Calculated properties

We ran rev-vdW-DF2 on Ga substituting for one Mo atom at a depth of 1.2 Å in Si-terminated hexagonal MoSi2(10-11) (relaxed Ga position: off-site) and found that its height h of Ga above the top atoms of the bare surface is -0.16 Å, its distance of Ga from the ideal lattice position is 1.25 Å, its d_min(Ga–Si) is 2.59 Å, its d_min(Ga–Mo) is 2.90 Å, its Ga Bader charge is 0.22 e and its maximal displacement magnitude among host atoms is 0.32 Å.
We ran rev-vdW-DF2 on gallium substituted for one silicon atom 2.6 Å beneath the silicon-terminated (011) surface of RhSi with the MnP-type structure (unit cell with b < a < c) and found that its height h of Ga above the top atoms of the bare surface is -2.48 Å, its distance of Ga from the ideal lattice position is 0.09 Å, its d_min(Ga–Rh) is 2.47 Å, its d_min(Ga–Si) is 2.71 Å, its Ga Bader charge is 0.58 e and its maximal displacement magnitude among host atoms is 0.21 Å.